First-principles data

compound, space group, case, theory, remark, result
CH3C(CH)NH2 adsorbed on Al/Ni-terminated NiAl(110), -, -, rev-vdW-DF2, -, net Bader charge on the adsorbate -1.00 e; work function change on adsorption (one adsorbate per 0.94 nm²) -1.07 eV; highest harmonic wavenumber of the adsorbate 3343 cm-1
LuPd2Si2, I4/mmm, "(001) top surface, current along [100], single crystal with fully diffuse surfaces", r²SCAN + a Boltzmann size-effect model, not checked against measurements; its bulk resistivity comes from a calculation that missed its lab check, thin-film resistivity at 295 K (5 nm thick) 38.2 μΩ cm; thin-film resistivity at 295 K (10 nm thick) 31.0 μΩ cm; thin-film resistivity at 295 K (20 nm thick) 26.6 μΩ cm
α-AlF3(01-12) carrying one AlF3 adspecies, -, "ligand transfer F* + BCl3 → Cl* + BFCl2, which hands Cl to the added Al atom (originally bonded to 5 F; already with 2 Cl in place of as many F), 1.92 nm² cell", ωB97M-V//r²SCAN+rVV10, r2SCAN+rVV10 missed its lab check on barriers; a higher saddle may lie on the way; the barrier may be largely the molecule's release from another site, "activation barrier (from the adsorbed state) 1.55 eV; transition-state energy (relative to the separated reactants) 0.44 eV; overall barrier (largest rise from any state to a later one, desorption included) 1.55 eV"
LaNi2Si2, "I4/mmm, no. 139", r2SCAN structure, LAK, -, ballistic conductance per area (across the (001) plane) 0.627 ×10¹⁵ S/m²; ballistic conductance per area (across the (100) plane) 0.623 ×10¹⁵ S/m²; ballistic conductance per area (across the (110) plane) 0.591 ×10¹⁵ S/m²; ballistic conductance per area (across the (101) plane) 0.663 ×10¹⁵ S/m²; ballistic conductance per area (across the (111) plane) 0.621 ×10¹⁵ S/m²
glassy InGaZnO4, -, "O atom (neighbours Ga at 1.91 Å (which has 5 O), Zn at 2.01 Å (4 O), In at 2.17 Å (5 O), In at 2.21 Å (5 O); 2.6 Å from the defect) at an O vacancy (charge +2; the missing O was bonded to 2 In, 1 Ga and 1 Zn; nearest metals In at 2.3 Å, Zn at 2.4 Å, In at 2.5 Å, Ga at 2.8 Å and Zn at 3.3 Å)", DFT-r2SCAN, such values missed their lab check; a learned potential made the glass, quadrupole coupling C_Q of ¹⁷O 2.59 MHz; field-gradient asymmetry η 0.17
gas-phase reaction cyclo[C(CH3)CH2CH2CH2CH2CH] → cyclo[C(CH3)CH2CH2CH2CHCH] + H, -, -, a collision-limit estimate on r²SCAN-D4//PBE0-D3(BJ) with Lindemann falloff, not checked against measurements, "log10 of an upper bound on the rate constant in s⁻¹ (300 °C, in 100 Pa of N2) -12.0"
gas-phase reaction La(OiPr)3 → La(OH)(OiPr)2 + propene, -, -, transition-state theory on CCSD(T)//PBE0-D3(BJ), not checked against measurements, log10 of the high-pressure rate constant in s⁻¹ (200 °C) -17.4; log10 of the high-pressure rate constant in s⁻¹ (300 °C) -12.0; log10 of the high-pressure rate constant in s⁻¹ (400 °C) -8.2
isolated neutral O–K diatomic system, -, "lowest electronic state found, relative to the separate atoms", scalar-relativistic CCSD(T), not checked against measurements, interaction energy (0.1 Å apart) 11206.8 eV; interaction energy (0.125 Å apart) 7870.5 eV; interaction energy (0.15 Å apart) 5809.0 eV; interaction energy (0.2 Å apart) 3432.4 eV; interaction energy (0.25 Å apart) 2160.7 eV; interaction energy (0.3 Å apart) 1433.0 eV